DFT results

SevenNet-l3i5 (machine-learned potential) predicts that orthorhombic PbMnSb$_2$O$_8$ [Cmmm] has a Voigt–Reuss–Hill shear modulus of 57.65 GPa, an E$_{Hill}$ of 151.7 GPa, an isotropic Poisson ratio (VRH) of 0.316, an isotropic aggregate V$_P$ of 5.640 km/s, a polycrystalline shear wave velocity of 2.927 km/s and a Debye characteristic temperature from elastic data of 414.4 K.
OFR2 gives monoclinic SnSc$_6$Te$_4$S [C2/m] an average volume per atom of 24 Å3/atom.
PET-OMAD-S (machine-learned potential) gives cubic HgRbBr$_3$ [Pm$\bar{3}$m] (remark: without LO-TO splitting) a highest optical phonon frequency at Γ of 155 cm^-1.
DFT-PBEsol predicts that cubic BaNaP [F$\bar{4}$3m] has a lowest zone-center optical phonon frequency (negative if imaginary) of 142.8 cm^-1, a lowest photon energy hν with α ≥ 10 μm⁻¹ of 1.917 eV, a power reflection coefficient at 589 nm of 30.78 %, a n(589 nm) of 3.369, a k at 589 nm of 0.616 and a n(193 nm) of 1.022.
DFT-PBEsol predicts that orthorhombic Cd$_2$MgSSe$_2$ [Cmc2$_1$] has a formation enthalpy of -0.8 eV atom⁻¹.
DFT-r2SCAN predicts that Pt4SiGe3 [Pm] has a shortest center-to-vertex distance in the Pt coordination polyhedron of 2.396 Å and a largest Pt–ligand distance in the first coordination shell of 3.063 Å.
r2SCAN-L gives orthorhombic ordered ZrIn$_{0.5}$Al$_{0.25}$Ga$_{0.25}$ [Cmmm] a D(E) averaged from about 0.4 eV below to about 0.4 eV above E$_F$ of 0.652 states/eV per atom.
DFT-r2SCAN predicts that TaNiPt [C2/m] (+3% biaxial strain in the (001) plane, other dimensions held) has a mean NN distance of 2.597 Å, a shortest center-to-vertex distance in the Ta coordination polyhedron of 2.522 Å and a largest Ta–ligand distance in the first coordination shell of 2.906 Å.
LAK gives rhombohedral Ni$_3$N$_2$ [R$\bar{3}$c] a computed electronic band gap of 0.0 eV.
r2SCAN+D3(BJ) gives triclinic C$_2$H$_8$Cl$_2$N$_4$Te$_2$Zn [P$\bar{1}$] (remark: doubtful) a conduction-band effective mass of 2.40 m₀.
HISS predicts that tetragonal Cu$_3$CS$_4$ [I$\bar{4}$2m] (under uniaxial strain of +1% in the [001] direction) has a computed electronic band gap of 0.0 eV.
DFT-PBEsol predicts that monoclinic WHfO$_5$ [C2/m] (under uniaxial strain of +0.5% in the [001] direction) has a computed direct gap E$_g$,dir of 2.091 eV.
TASK gives monoclinic Ta$_2$Zr$_2$C$_3$ [C2/m] a D(E) averaged from about 0.2 eV below to about 0.2 eV above E$_F$ of 0.265 states/eV per atom.
PET-OMat-S (machine-learned potential) gives VMnAl2 [P4/mmm] a single-crystal elastic constant C44 of 121.0 GPa, an isotropic Poisson ratio (VRH) of 0.267, an isotropic aggregate V$_P$ of 7.109 km/s, a polycrystalline shear wave velocity of 4.007 km/s and a Debye characteristic temperature from elastic data of 553.1 K.
optB88-vdW gives orthorhombic Ni$_2$YB$_2$ [Fddd] (under uniaxial strain of +2% in the [001] direction) a computed electronic band gap of 0.0 eV.
DD-r2SCANH gives N3Cl [Cmc21] (at 2 GPa) a computed direct gap E$_g$,dir of 5.262 eV.